Computed values

C₂₂H₂₇Cl₂NPb in C2; r²SCAN+rVV10; mean Bader effective charge QB of N: -1.06 e; mean Bader effective charge QB of H: 0.07 e; mean Bader effective charge QB of Pb: 1.35 e; mean Bader effective charge QB of C: -0.04 e; mean Bader effective charge QB of Cl: -0.73 e
AgNa₃Ge in Cmcm; r2SCAN; mean Bader effective charge QB of Na: 0.76 e; mean Bader effective charge QB of Ag: -0.81 e; mean Bader effective charge QB of Ge: -1.48 e
C9H16N2O7S in P21; r²SCAN+rVV10; mean Bader effective charge QB of C: 0.50 e; mean Bader effective charge QB of H: 0.23 e; mean Bader effective charge QB of O: -1.30 e; mean Bader effective charge QB of N: -1.22 e; mean Bader effective charge QB of S: 3.39 e
Zn₂Ag₄Y₃ in Amm2; r2SCAN; mean Bader effective charge QB of Y: 1.68 e; mean Bader effective charge QB of Ag: -1.08 e; mean Bader effective charge QB of Zn: -0.36 e
praseodymium orthoferrite (FePrO₃); r²SCAN+U; mean Bader effective charge QB of Pr: 2.22 e; mean Bader effective charge QB of Fe: 1.89 e; mean Bader effective charge QB of O: -1.37 e
TlAg2CoF8 in P2/m; r²SCAN+U; mean Bader effective charge QB of Tl: 1.90 e; mean Bader effective charge QB of Ag: 0.87 e; mean Bader effective charge QB of Co: 1.94 e; mean Bader effective charge QB of F: -0.70 e
NiCoP₆ in C2/m; r2SCAN; mean Bader effective charge QB of Co: 0.21 e; mean Bader effective charge QB of Ni: 0.19 e; mean Bader effective charge QB of P: -0.07 e
ZnRh₂Mo in P4/mmm; r2SCAN; mean Bader effective charge QB of Mo: 0.81 e; mean Bader effective charge QB of Rh: -0.59 e; mean Bader effective charge QB of Zn: 0.37 e
Y5Ir19P12 in P-62m; r2SCAN; mean Bader effective charge QB of Y: 1.80 e; mean Bader effective charge QB of Ir: -0.44 e; mean Bader effective charge QB of P: -0.06 e
AcIn₂RbBr₆ in R3; r²SCAN+rVV10; mean Bader effective charge QB of Rb: 0.85 e; mean Bader effective charge QB of In: 0.73 e; mean Bader effective charge QB of Ac: 2.16 e; mean Bader effective charge QB of Br: -0.74 e
MnWO4 in P21/c; r²SCAN+U; mean Bader effective charge QB of Mn: 1.62 e; mean Bader effective charge QB of W: 3.22 e; mean Bader effective charge QB of O: -1.21 e
AmFe₂BaO₅ in P4/mmm; r²SCAN+U; mean Bader effective charge QB of Ba: 1.57 e; mean Bader effective charge QB of Fe: 1.58 e; mean Bader effective charge QB of Am: 2.06 e; mean Bader effective charge QB of O: -1.36 e
TaIrMgO₆ in P4₂nm; r2SCAN; mean Bader effective charge QB of Mg: 1.77 e; mean Bader effective charge QB of Ir: 2.13 e; mean Bader effective charge QB of Ta: 3.04 e; mean Bader effective charge QB of O: -1.16 e
ZnPt₂Ba₄ in Cm; r2SCAN; mean Bader effective charge QB of Ba: 1.05 e; mean Bader effective charge QB of Pt: -1.64 e; mean Bader effective charge QB of Zn: -0.94 e
ReOF₄ in C2/c; r²SCAN+rVV10; mean Bader effective charge QB of Re: 3.04 e; mean Bader effective charge QB of O: -0.62 e; mean Bader effective charge QB of F: -0.60 e
C₉H₁₈N₂O₃S in P1̄; r²SCAN+rVV10; mean Bader effective charge QB of C: 0.25 e; mean Bader effective charge QB of H: 0.07 e; mean Bader effective charge QB of O: -1.43 e; mean Bader effective charge QB of N: -1.34 e; mean Bader effective charge QB of S: 3.39 e